First-principles data

Cu2ICl (P-4m2, #115) was studied in WC, where its maximum zone-centre vibrational frequency of the computational cell equals 216.3 cm^-1.
Within DFT-HSE06, the (100) surface of Cs2TlCl5 (I4mm) (7.7 Å film) is found to have an electron affinity of 4.17 eV.
CaCuBi (P6_3mc, #186) was studied in DFT-r2SCAN (remark: doubtful: it relaxed to a cell whose proportions differ from the given one's by over 8%), where its formation energy from the elements equals -0.57 eV atom⁻¹.
Pt2Si3 (P6_3/mmc, #194) was studied in DFT-PBEsol, where its atomic volume equals 15.8 Å³/atom.
A sheet of MoSeTe (P63mc) (1 layer) was studied in rev-vdW-DF2 (remark: doubtful), where its electron effective mass m* equals 0.64 m_0.
Within DFT-HSE06, stannite-type Cu2HgGeS4 is found to have an optical absorption threshold at 10 per micron of 2.232 eV, a reflectivity R(λ = 589 nm) of 27.25 %, a real part of the complex refractive index at 589 nm of 3.131, an extinction coefficient κ (λ = 589 nm) of 0.388, a real part of the complex refractive index at 193 nm of 2.248 and an extinction coefficient κ (λ = 193 nm) of 1.498.
Experiment gives CuGa2O4 (amorphous) an optical gap of 3.59 eV (film, as-deposited by RF sputtering, not crystallized, Tauc plot). Within r2SCAN0, an aluminum atom occupying a gallium lattice site (Al_Ga) (4-fold site) in inverse spinel CuGa2O4 (Imma, #74) (on 1 of 8 sublattice sites) is found to have a computed widest band gap in the vicinity of the Fermi level of 4.518 eV, a computed highest occupied to lowest unoccupied eigenvalue gap of 4.518 eV, a net spin magnetic moment per cell of 4 Bohr magnetons and a maximum local spin moment of 0.803 Bohr magnetons.
the Ag3CuIn (100) surface (Pnma, #62) (13.9 Å thick film) was studied in HSE12 (remark: doubtful: it includes the strain energy of another functional's geometry), where its E_surf equals 1.06 J m⁻².
Within DFT-PBEsol, the Sr2SiO4 (001) surface (Fddd, #70) (9.7 Å thick film) is found to have an E_surf of 0.74 J m⁻².
The (110) surface of Y4ZnAl3 (P4/mmm) (12.4 Å film) was studied in DFT-r2SCAN, where its electronic DOS in a window of about ±0.2 eV centered on the Fermi energy equals 0.565 states/eV per atom.
Within DFT-PBEsol, the Sr3Au2In7 (100) surface (C2/m, #12) (10.0 Å thick film) is found to have a work function Φ of 3.48 eV.
the Sc2SbS (001) surface (Pnma, #62) (19.6 Å thick film) was studied in DFT-r2SCAN, where its computed band-gap energy equals 0.00 eV.
Within vdW-DF2, Bi2Si3O9 (P6_3/m, #176) is found to have a computed widest band gap in the vicinity of the Fermi level of 3.819 eV and a computed highest occupied to lowest unoccupied eigenvalue gap of 3.819 eV.
Within DFT-HSE06, CdHgSe2 (Cm, #8) is found to have a computed direct band gap of 0.596 eV.
The (0001) surface of hexagonal LaH3O3 (P63/m) (9.5 Å film) was studied in GW (G₀W₀@PBEsol) (remark: doubtful), where its computed direct band gap equals 6.374 eV.
Within DFT-PBEsol, Sn7Ge9 (Cm, #8) is found to have an electronic DOS in a window of about ±0.4 eV centered on the Fermi energy of 0.110 states/eV per atom.